According to CCSD(T)//ωB97X-D3(BJ), the PH3⁺ + Ni(CO)2 + 2e⁻ fragmentation channel of gas-phase Ni(CO)2(PH3) under electron impact (remark: not checked against measurements; some of this molecule's thresholds have a large triples correction) has a thermochemical threshold energy at 0 K of 11.03 eV.
At the CCSD(T)//ωB97X-D3(BJ) level, the gas-phase ion-pair formation e⁻ + TiCl3(NHMe) → TiCl3⁻ + NHMe⁺ (rearranged) + e⁻ (remark: not checked against measurements; some of this molecule's thresholds have a large triples correction) shows a thermochemical threshold energy at 0 K of 7.50 eV.
According to CCSD(T)//ωB97X-D3(BJ), the appearance of Cl⁺ from gaseous TiCl(OH)2 under electron impact (co-products: Ti(OH)2 + 2 e⁻) (remark: not checked against measurements) has a thermochemical threshold energy at 0 K of 17.83 eV.
According to ωB97M-V//ωB97X-D3(BJ), the RuH(CO)⁻ + H dissociation channel of electron attachment to an isolated RuH2(CO) molecule (remark: not checked against measurements; a ground state's spin is unsure) has a thermochemical threshold energy at 0 K of 1.84 eV.
According to r2SCAN-D4//ωB97X-D3(BJ), the gas-phase dissociative electron attachment e⁻ + Ti(NMe2)2(OH)2 → Ti(NMe2)(OH)2 + NMe2⁻ (remark: not checked against measurements) has a thermochemical threshold energy at 0 K of 2.69 eV.
According to r2SCAN-D4//ωB97X-D3(BJ), the MoOClI⁻ + O dissociation channel of electron attachment to an isolated MoO2ClI molecule (remark: not checked against measurements) has a thermochemical threshold energy at 0 K of 4.36 eV.
According to B2GP-PLYP-D3(BJ)//ωB97X-D3(BJ), the gas-phase dissociative ionization e⁻ + Me2C=CH2 → CH3C(CH)CH3⁺ (rearranged) + H + 2 e⁻ (parent molecule: isobutene) (remark: this method's mean absolute error is over its lab check's limit) has a thermochemical threshold energy at 0 K of 11.76 eV.
At the PBE0-D3(BJ)//ωB97X-D3(BJ) level, the MoCl4⁻ + I dissociation channel of electron attachment to an isolated MoCl4I molecule (remark: not checked against measurements) shows a thermochemical threshold energy at 0 K of -2.00 eV.
At the r2SCAN-D4//ωB97X-D3(BJ) level, the WBr⁻ + Cl dissociation channel of electron attachment to an isolated WClBr molecule (remark: not checked against measurements; a ground state's spin is unsure) shows a thermochemical threshold energy at 0 K of 3.21 eV.
At the CCSD(T)//ωB97X-D3(BJ) level, the electron-impact fragmentation of HONO gas into the positive ion NO⁺ and the negative ion OH⁻ (parent molecule: nitrous acid) (remark: not checked against measurements) shows a thermochemical threshold energy at 0 K of 9.44 eV.
According to ωB97M-V//ωB97X-D3(BJ), the gas-phase dissociative ionization e⁻ + RuI2(CO)4 → RuI2(CO)3⁺ (rearranged) + CO + 2 e⁻ (remark: not checked against measurements) has a thermochemical threshold energy at 0 K of 9.54 eV.
According to ωB97M-V//ωB97X-D3(BJ), the gas-phase ion-pair formation e⁻ + SnH2Et → SnH2⁻ + C2H5⁺ + e⁻ (remark: not checked against measurements) has a thermochemical threshold energy at 0 K of 8.40 eV.
According to ωB97M-V//ωB97X-D3(BJ), the gas-phase dissociative ionization e⁻ + CuCl(thf) → CuCl + THF⁺ + 2 e⁻ (thf: tetrahydrofuran) (remark: not checked against measurements) has a thermochemical threshold energy at 0 K of 10.62 eV.
According to PBE0-D3(BJ)//ωB97X-D3(BJ), the gas-phase dissociative electron attachment e⁻ + GaBr3(NCMe) → GaBr2(NCMe)⁻ (as loosely held pieces) + Br (NCMe: acetonitrile) (remark: not checked against measurements) has a thermochemical threshold energy at 0 K of 0.71 eV.
At the ωB97M-V//ωB97X-D3(BJ) level, the gas-phase dissociative electron attachment e⁻ + NHtBu → tBu + NH⁻ (parent molecule: tert-butylaminyl radical) (remark: not checked against measurements) shows a thermochemical threshold energy at 0 K of 2.99 eV.
At the r2SCAN-D4//ωB97X-D3(BJ) level, the gas-phase dissociative ionization e⁻ + SnMe3(CH2Ph) → SnMe3⁺ + CH2Ph + 2 e⁻ (remark: not checked against measurements) shows a thermochemical threshold energy at 0 K of 8.62 eV.
According to r2SCAN-D4//ωB97X-D3(BJ), the gas-phase ion-pair formation e⁻ + tBuCOOH → (CH3)2CC(O)OH⁺ (rearranged) + CH3⁻ + e⁻ (parent molecule: pivalic acid) (remark: not checked against measurements) has a thermochemical threshold energy at 0 K of 10.26 eV.
According to B2GP-PLYP-D3(BJ)//ωB97X-D3(BJ), the process e⁻ + InH3(NH3) → InH3⁻ + NH3 (DEA, gas phase) (remark: not checked against measurements) has a thermochemical threshold energy at 0 K of 0.25 eV.
At the PBE0-D3(BJ)//ωB97X-D3(BJ) level, the gas-phase dissociative ionization e⁻ + Hacnac → CH3C(O)CHC(CH3)NH⁺ (rearranged) + CH3 + 2 e⁻ (parent molecule: 4-methylamino-3-penten-2-one) shows a thermochemical threshold energy at 0 K of 10.96 eV.
According to ωB97M-V//ωB97X-D3(BJ), the gas-phase dissociative ionization e⁻ + ZrF4(NHMe2) → ZrF4⁺ + HNMe2 + 2 e⁻ (remark: not checked against measurements) has a thermochemical threshold energy at 0 K of 14.95 eV.
At the B2GP-PLYP-D3(BJ)//ωB97X-D3(BJ) level, the gas-phase dissociative ionization e⁻ + TiCpH3 → TiH3 + Cp⁺ + 2 e⁻ (remark: not checked against measurements) shows a thermochemical threshold energy at 0 K of 12.34 eV.
According to B2GP-PLYP-D3(BJ)//ωB97X-D3(BJ), the gas-phase dissociative ionization e⁻ + GeMe2Cl2 → GeMeCl2⁺ + CH3 + 2 e⁻ (remark: not checked against measurements) has a thermochemical threshold energy at 0 K of 10.98 eV.
According to ωB97M-V//ωB97X-D3(BJ), the gas-phase dissociative ionization e⁻ + SiF3(dmp) → SiF2(dmp) + F⁺ + 2 e⁻ (dmp: 3-dimethylaminopropyl) (remark: not checked against measurements) has a thermochemical threshold energy at 0 K of 24.34 eV.
According to CCSD(T)//ωB97X-D3(BJ), dissociative electron capture by gaseous C2F5Cl to give CF3CFCl + F⁻ (parent molecule: chloropentafluoroethane) (remark: not checked against measurements) has a thermochemical threshold energy at 0 K of 1.63 eV.